triclinic Mg2Cd2Se3S (P1); PBEsol (remark: doubtful: it relaxed to a cell whose proportions differ from the given one's by over 8%); hole eff. mass (directional harmonic avg.) 0.583 m_0
orthorhombic W3Zn2CdIn6 (Fmmm); HSE12; volume per atom 18 Å^3/atom